DFT results

adsorption structure of CF$_3$COOH on dehydrated a-SiO$_2$ bearing 1.4 free OH nm⁻² and strained, surface-exposed silicon atoms, coverage 0.69 per nm², intact | r2SCAN+rVV10 (remark: one small patch, and a learned potential made the glass; the surface is metastable, as it has a lower form; at best metastable, as a reacted form is lower in r2SCAN+rVV10) | deformation energy of the surface: 1.04 eV | deformation energy of the adsorbate: 0.44 eV | interaction energy of the deformed adsorbate and surface: -2.52 eV | nonlocal dispersion term of the adsorption energy: -0.24 eV
EtNH2 adsorbed on fluorinated monoclinic HfO2(-111), with 18.3 F per nm², coverage 0.76 per nm², intact | r2SCAN+rVV10 (remark: the surface is metastable, as it has a lower form; a bond of the surface opens) | deformation energy of the surface: 0.69 eV | deformation energy of the adsorbate: 0.03 eV | interaction energy of the deformed adsorbate and surface: -2.44 eV | nonlocal dispersion term of the adsorption energy: -0.31 eV
TMA on Si(110) terminated by one H per top-layer Si atom, coverage 0.80 per nm², intact | r2SCAN+rVV10 | deformation energy of the surface: 0.02 eV | deformation energy of the adsorbate: 0.06 eV | interaction energy of the deformed adsorbate and surface: -0.53 eV | nonlocal dispersion term of the adsorption energy: -0.26 eV
SiH2(NEt2)2 adsorbed on a free sheet of graphene, coverage 0.77 per nm², intact | r2SCAN+rVV10 | deformation energy of the surface: 0.00 eV | deformation energy of the adsorbate: 0.01 eV | interaction energy of the deformed adsorbate and surface: -0.65 eV | nonlocal dispersion term of the adsorption energy: -0.47 eV
Zr(NEtMe)4 adsorbed on β-Si3N4(0001) with 6.0 NH2 and 6.0 NH per nm², coverage 0.67 per nm², intact | r2SCAN+rVV10 | deformation energy of the surface: 0.03 eV | deformation energy of the adsorbate: 0.14 eV | interaction energy of the deformed adsorbate and surface: -1.12 eV | nonlocal dispersion term of the adsorption energy: -0.70 eV
HfCp2Me2 adsorbed on bare TiN(100), coverage 0.86 per nm², intact | r2SCAN+rVV10 (remark: the program warned about an electronic state) | deformation energy of the surface: 0.04 eV | deformation energy of the adsorbate: 0.05 eV | interaction energy of the deformed adsorbate and surface: -1.08 eV | nonlocal dispersion term of the adsorption energy: -0.65 eV
GeCl$_4$ on hydroxylated α-Al$_2$O$_3$(0001) with 15.3 bridging OH per nm², coverage 0.73 per nm², intact | r2SCAN+rVV10 | deformation energy of the surface: 0.00 eV | deformation energy of the adsorbate: 0.01 eV | interaction energy of the deformed adsorbate and surface: -0.50 eV | nonlocal dispersion term of the adsorption energy: -0.31 eV | zero-point energy change on adsorption: 0.01 eV | highest harmonic wavenumber of the adsorbate: 451 cm-1
OH on rutile SnO$_2$(110) with a fluorinated surface of 4.7 terminal and 4.7 bridging F per nm², coverage 0.78 per nm², intact | r2SCAN+rVV10 | deformation energy of the surface: 0.62 eV | deformation energy of the adsorbate: 0.01 eV | interaction energy of the deformed adsorbate and surface: -1.26 eV | nonlocal dispersion term of the adsorption energy: -0.14 eV | zero-point energy change on adsorption: 0.10 eV | highest harmonic wavenumber of the adsorbate: 3285 cm-1
HfCl$_4$ on Ge(100)-(2×1) bearing an OH–H pair on every dimer in the same-side (non-alternating) arrangement along the row, coverage 0.78 per nm², intact | r2SCAN+rVV10 (remark: at best metastable, as a reacted form is lower in r2SCAN+rVV10) | deformation energy of the surface: 0.46 eV | deformation energy of the adsorbate: 0.88 eV | interaction energy of the deformed adsorbate and surface: -3.00 eV | nonlocal dispersion term of the adsorption energy: -0.44 eV | zero-point energy change on adsorption: 0.02 eV | highest harmonic wavenumber of the adsorbate: 358 cm-1
AlH3(NMe3) adsorbed on bare Ir(111), coverage 0.98 per nm², intact | r2SCAN+rVV10 (remark: at best metastable, as a reacted form is lower in r2SCAN+rVV10) | deformation energy of the surface: 0.00 eV | deformation energy of the adsorbate: 0.05 eV | interaction energy of the deformed adsorbate and surface: -0.52 eV | nonlocal dispersion term of the adsorption energy: -0.42 eV
SiH(NMe2)3 adsorbed on bare Cu2O(111), coverage 0.81 per nm², intact | r2SCAN+rVV10 (remark: at best metastable, as a reacted form is lower in r2SCAN+rVV10) | deformation energy of the surface: 0.63 eV | deformation energy of the adsorbate: 0.63 eV | interaction energy of the deformed adsorbate and surface: -2.98 eV | nonlocal dispersion term of the adsorption energy: -0.69 eV
atomic N adsorbed on bare anatase TiO2(101), coverage 0.86 per nm² | r2SCAN+rVV10 | deformation energy of the surface: 1.14 eV | interaction energy of the deformed adsorbate and surface: -2.80 eV | nonlocal dispersion term of the adsorption energy: -0.09 eV | zero-point energy change on adsorption: 0.09 eV | highest harmonic wavenumber of the adsorbate: 1137 cm-1